First-principles data

When ZnKCsSiTe4 (I222, no. 23) is calculated with r²SCAN, the energy of formation is -0.74 eV/atom. When Be2Ge2P3Sb (C2, no. 5) is calculated with SCAN+rVV10, the energy of formation is -0.20 eV/atom. When SnHfS3Te (P3m1, no. 156) is calculated with optB86b-vdW (remark: doubtful: it includes the strain energy of another functional's geometry), the energy of formation is -0.97 eV/atom. We ran SOGGA on Zr2HfCa3N6 (C2/m, no. 12) and found that its energy of formation is -1.68 eV/atom. When ZrYB4 (P6/mmm, no. 191) is calculated with r²SCAN, the energy of formation is -0.86 eV/atom. We ran BEEF-vdW on PtTiNbSe6 (P3m1, no. 156) and found that its energy of formation is -0.73 eV/atom. We ran LDA on SnGe2Pb2 (Imm2, no. 44) and found that its energy of formation is 0.18 eV/atom. When Co2ZrAs2 (I4/mmm, no. 139) is calculated with TPSS (remark: doubtful: it includes the strain energy of another functional's geometry), the energy of formation is -0.51 eV/atom. When LiSc2TaO6 (P21/c) is calculated with MACE-MPA-0 (machine-learned potential), the energy of formation is -3.22 eV/atom. We ran PBEsol on Bi2PbIn2 (C2/m, no. 12) (remark: doubtful) and found that its energy of formation is 0.01 eV/atom. When Al4IrSrSi2 (P4/mmm, no. 123) is calculated with PET-OMAD-S (machine-learned potential), the energy of formation is -0.56 eV/atom. We ran OFR2 on In6SbPTe4 (C2/m, no. 12) (remark: doubtful: it includes the strain energy of another functional's geometry) and found that its energy of formation is -0.28 eV/atom.